{"compound": "RhCp(cod)/O₃ thermal ALD process for Rh on Rh(111)", "system": "doses: 10 Pa for 2 s then 100 Pa for 10 s, with 5 s purges, cod: 1,5-cyclooctadiene", "method": "a mean-field microkinetic model on rev-vdW-DF2 (worse than guessing on published processes)", "remark": "this model missed its lab check; the model has no sink for the precursor's carbon, so any that stays limits growth; no growth of Rh, with solid RhO2 favoured; that may be false, as this functional puts deposition too far uphill", "net growth per cycle (GPC) of Rh at 100 °C [atoms/nm²]": 0.00, "net growth per cycle (GPC) of Rh at 200 °C [atoms/nm²]": 0.00}